hexagonal Al₆SiGe (P6̄m2), uniaxially strained by -1.5% along [11̄00] | PBE | uniaxial stress, positive in tension -1.164 GPa
rhombohedral CuNiCo₃ (R3m), uniaxially strained by +1.6% along [0001] | PBEsol (remark: doubtful) | uniaxial stress, positive in tension 5.567 GPa